{"formula": "(111) β-MgPd₃ surface", "case": "thickness t = 6.8 Å", "xc": "GGA-PBEsol", "surface energy [J/m2]": 1.5}
{"formula": "C1 Nb1 Ta1", "case": "slab model of the (112̄0) surface, about 9 Å thick, with hafnium in place of the outermost tantalum", "xc": "GGA-PBE", "calculated band gap [eV]": 0.0}